Computed values

When Dy$_2$Zn(SO$_4$)$_2$(TeO$_3$)$_2$ (P$\bar{1}$, no. 2) (300 K) is calculated with r2SCAN, the phonon thermal conductivity is 2.0 W/m·K, the lattice thermal conductivity without isotope scattering is 2.1 W/m·K, the polycrystalline lattice thermal conductivity (100 nm grain size) is 1.7 W/m·K, the lattice thermal diffusivity is 0.94 mm²/s and the heat-capacity-weighted anharmonic linewidth-to-frequency ratio in percent is 2.5.
We ran r²SCAN + spin-orbit coupling on MnIrGe (Pnma) and found that its local orbital moment on Mn for spin quantisation along the c axis is 0.045 μB, its local orbital moment on Ge for spin quantisation along the c axis is -0.008 μB, its orbital moment per Mn atom (M ∥ a) is 0.043 μB and its orbital moment per Ir atom (M ∥ a) is -0.001 μB.
When AuSiTe (C2/m, no. 12) is calculated with r²SCAN+rVV10, the main component V$_{zz}$ of the EFG tensor at Au is -29.2 ×10²¹ V/m², the Au quadrupolar asymmetry parameter η$_Q$ is 0.95, the magnitude of C$_Q$(Au) is 386 MHz and the highest zero-field quadrupole resonance frequency of the Au nuclei is 220 MHz.
When the 197Au Mössbauer spectrum of AuGeP$_2$ (I$\bar{4}$2d, no. 122) is calculated with r2SCAN, the electric quadrupole splitting at the gold nucleus is 0.85 mm/s, the main component V$_{zz}$ of the EFG tensor at Au is 8.04 ×10²¹ V/m² and the Au quadrupolar asymmetry parameter η$_Q$ is 0.00.
We ran r²SCAN + spin-orbit coupling on Y$_2$MnN$_3$ (Immm, no. 71) and found that its orbital moment per Mn atom (M ∥ a) is -0.008 μB and its local orbital moment on Mn for spin quantisation along the c axis is 0.002 μB.
We ran r²SCAN + spin-orbit coupling on Cs$_2$MnS$_2$ (Ibam, no. 72) and found that its MAE per unit volume is 0.0068 MJ/m³ and its magnetocrystalline energy is 0.0068 meV per magnetic atom.
We ran r2SCAN on Mn6AlGe (P4/mmm) and found that its magnetic moment on the aluminum atom is -0.09 μB and its magnetic moment on the germanium atom is -0.09 μB.
When mobile holes (h⁺) in ruthenium ditelluride (Pa$\bar{3}$, no. 205) is calculated with HSE06 + spin-orbit coupling, the thermoelectric power at 300 K and a carrier density of 1e+18 cm⁻³ is 653 μV/K, the thermoelectric power at 300 K and a carrier density of 1e+19 cm⁻³ is 455 μV/K, the thermoelectric power at 300 K and a carrier density of 1e+20 cm⁻³ is 262 μV/K and the thermoelectric power at 300 K and a carrier density of 1e+21 cm⁻³ is 101 μV/K.
When K2CuCl3 (Pnma) is calculated with r²SCAN+rVV10 shifted to the HSE06 gap, the energy at which direct absorption first reaches 10 per micrometre is 5.17 eV.
When Tl$_3$AcOs$_2$O$_9$ (P$\bar{3}$m1, no. 164) is calculated with r2SCAN, the main component V$_{zz}$ of the EFG tensor at Os is 5.18 ×10²¹ V/m², the Os quadrupolar asymmetry parameter η$_Q$ is 0.06, the magnitude of C$_Q$(Os) is 108 MHz and the highest zero-field quadrupole resonance frequency of the Os nuclei is 53.8 MHz.
We ran r2SCAN on pyrochlore In$_2$Ir$_2$O$_7$ and found that its density of states at the Fermi energy including spin-orbit interaction is 0.30 per eV per atom.
We ran r2SCAN on SrPtAuIn$_2$ (P4/nmm, no. 129) and found that its main component V$_{zz}$ of the EFG tensor at Pt is -1.98 ×10²¹ V/m² and its Pt quadrupolar asymmetry parameter η$_Q$ is 0.00.
We ran HSE06 + spin-orbit coupling on mobile holes (h⁺) in Sc$_2$Zr$_8$O$_{19}$ (P$\bar{4}$m2, no. 115) (remark: The holes are so heavy that they may hop rather than move in bands, which the calculation assumes) and found that its thermoelectric power at 600 K and a carrier density of 1e+18 cm⁻³ is 748 μV/K, its thermoelectric power at 600 K and a carrier density of 1e+19 cm⁻³ is 549 μV/K, its thermoelectric power at 600 K and a carrier density of 1e+20 cm⁻³ is 352 μV/K and its thermoelectric power at 600 K and a carrier density of 1e+21 cm⁻³ is 162 μV/K.
We ran r²SCAN + spin-orbit coupling on CaMnO$_2$ (P4/mmm, no. 123) and found that its orbital moment per Mn atom (M ∥ a) is 0.003 μB and its local orbital moment on Mn for spin quantisation along the c axis is 0.003 μB.
We ran r²SCAN+rVV10 with HSE06 band edges on the orthorhombic BiInO$_3$ (100)/monoclinic Ca$_3$WO$_6$ (010) interface (remark: this method missed its lab check) and found that its electron barrier from Ca$_3$WO$_6$ into BiInO$_3$ is 0.08 eV.
We ran r2SCAN on CoTe2 (Pa-3) and found that its spin-wave stiffness constant D is 1620 meV Å² and its exchange stiffness is 9.8 pJ/m.